First-principles data

Calculations on SrLaRu2Sn2 [P4mm] with DFT-r2SCAN yield a density of states within about 0.2 eV of the Fermi energy of 0.724 states/eV per atom, a direction-averaged ω_p of 2.147 eV, an in-plane Drude plasma frequency of 2.231 eV, an intraband plasma frequency ω_p (E ∥ c) of 1.969 eV, a directionally averaged resistivity–mean free path product of 26.09 10⁻¹⁶ Ω m² and a ρλ figure of merit for basal-plane transport of 23.88 10⁻¹⁶ Ω m².

Calculations on CoNi2Cu [R-3m] with r2SCAN+rVV10 yield a density of states within about 0.2 eV of the Fermi energy of 0.849 states/eV per atom, an average electron speed at the Fermi level of 3.977 10⁵ m/s, an electron spin polarization in an energy window around E_F of -66.06 % and a largest single-site spin moment (m_max) of 1.986 Bohr magnetons.

Calculations on ordered Sr0.5Ca0.5La2InN [I4/mmm] (+3.6% uniaxial deformation along [110]) with optB86b-vdW yield a density of states within about 0.2 eV of the Fermi energy of 0.511 states/eV per atom, an E(ε) − E(0) of 10.50 meV atom⁻¹ and a σ (uniaxial, tension positive) of 3.521 GPa.

Calculations on Sc6Sn2C [Fm-3m] with DFT-HSE06 yield a density of states within about 0.2 eV of the Fermi energy of 0.816 states/eV per atom.

Calculations on BiCuO4 [Cmmm] with SCAN yield a density of states within about 0.2 eV of the Fermi energy of 0.374 states/eV per atom.

With DFT-HSE06, we obtain for LaCu2Al3 [P6/mmm] a density of states within about 0.2 eV of the Fermi energy of 0.258 states/eV per atom, a polycrystalline shear modulus in the Voigt-Reuss-Hill approximation of 60.73 GPa, a Young's modulus (Voigt–Reuss–Hill average) of 149.2 GPa, a C11 of 157.2 GPa, a C12 of 54.45 GPa and a C13 of 57.43 GPa.

With rev-vdW-DF2, we obtain for Y3Au2Si [P4/mmm] (on the lattice of Y3Au2Ga) a density of states within about 0.2 eV of the Fermi energy of 0.713 states/eV per atom.

Calculations on NbVC [P4/nmm] with HISS yield a density of states within about 0.2 eV of the Fermi energy of 0.295 states/eV per atom.

With DFT-r2SCAN, we obtain for Ir3Au [R-3m] a density of states within about 0.2 eV of the Fermi energy of 0.872 states/eV per atom and an average electron speed at the Fermi level of 5.495 10⁵ m/s.

Calculations on SiGe4C [P3m1] (+1.5% uniaxial deformation along [1-100]) with DFT (LDA) yield a density of states within about 0.2 eV of the Fermi energy of 0.072 states/eV per atom, an E(ε) − E(0) of 1.755 meV atom⁻¹ and a σ (uniaxial, tension positive) of 2.120 GPa.

Calculations on Ta2Se3 [P21/m] (-2.4% equibiaxial strain in (100)) with DFT-r2SCAN yield a density of states within about 0.2 eV of the Fermi energy of 0.343 states/eV per atom, an E(ε) − E(0) of 13.18 meV atom⁻¹ and a mean in-plane stress σ_∥ (positive = tensile) of -4.694 GPa.

Calculations on HgRhNiIn [F-43m] (at the lattice parameters of MgRhNiIn) with r2SCAN+rVV10 yield a density of states within about 0.2 eV of the Fermi energy of 0.571 states/eV per atom, an average electron speed at the Fermi level of 4.970 10⁵ m/s and a largest single-site spin moment (m_max) of 0.000 Bohr magnetons.

Calculations on MnPd5 [Cmmm] with HSE03 yield a density of states within about 0.2 eV of the Fermi energy of 0.449 states/eV per atom, an electron spin polarization in an energy window around E_F of -48.56 % and a largest single-site spin moment (m_max) of 4.447 Bohr magnetons.

With DFT-HSE06, we obtain for Mg3Pd2Cu [P4/mmm] a density of states within about 0.2 eV of the Fermi energy of 0.304 states/eV per atom.

With DFT-HSE06, we obtain for ZrAl3-type Pd3In [I4/mmm] a density of states within about 0.2 eV of the Fermi energy of 0.131 states/eV per atom.

Calculations on ordered In1.5Al0.5AsBi [Fmm2] with DFT-r2SCAN yield a density of states within about 0.2 eV of the Fermi energy of 0.018 states/eV per atom.